Calculated properties

HSE06@PBE run on ordered InTe0.5Se0.5 (C2/m, no. 12), sheet, 1L nanosheet finished: ionization energy = 5.50 eV
HSE06@PBE run on BiLaOS2 (P4/nmm, no. 129), sheet, N = 2 layers finished: ionization energy = 5.42 eV
PBE run on CdZn2S3 (I-4m2), (100) surface, 7.9 Å film finished: ionization energy = 5.97 eV
PBEsol run on (11-20) ordered Ga0.5Al0.5P0.5Sb0.5 surface (R3m, no. 160), film 6.1 angstroms in thickness finished: ionization energy = 5.05 eV
MS2 run on ordered CdI1.5Cl0.5 (R-3m, no. 166), sheet, N = 3 layers finished: ionization energy = 6.54 eV
r2SCAN run on (100) ordered Y2Se0.5S0.5Te2 surface (Imm2, no. 44), film 4.4 angstroms in thickness finished: ionization energy = 5.03 eV
LDA run on (0001) ilmenite LiNbO3 surface, film 18.9 angstroms in thickness finished: ionization energy = 7.06 eV
PBE run on (11-20) ordered HgS0.5Se0.5 surface (P3m1, no. 156), film 4.3 angstroms in thickness finished: ionization energy = 5.48 eV
PBE run on (11-20) AlO3Y surface (R-3c, no. 167), film 5.3 angstroms in thickness finished: ionization energy = 6.23 eV
HSE06@PBE run on (010) ordered In0.5Ga0.5P0.5As0.5 surface (Cm, no. 8), film 6.1 angstroms in thickness finished: ionization energy = 5.49 eV
PBEsol+D3(BJ) run on MgZnSSe (P3m1), (11-20) surface, 8.1 Å film finished: ionization energy = 6.20 eV
PBE+D3(BJ) run on HfSSe (R3m, no. 160), sheet, 1L nanosheet (remark: doubtful) finished: ionization energy = 6.53 eV
PBE+D3(BJ) run on (001) clinoenstatite-type GeMgO3 surface, film 5.1 angstroms in thickness (remark: doubtful: the cells may differ in a second way, such as a distortion that only some of them made, so their differences needn't come from the stated change) finished: ionization energy = 6.16 eV
rev-vdW-DF2 run on Br4Cr4OS3, sheet (remark: doubtful) finished: ionization energy = 5.77 eV
PBEsol run on (11-20) CdPbSTe surface (R3m, no. 160), film 4.2 angstroms in thickness finished: ionization energy = 5.11 eV
PBE0 run on (110) ordered Sc0.5Al0.5N surface (P4/mmm, no. 123), film 17.2 angstroms in thickness finished: ionization energy = 4.50 eV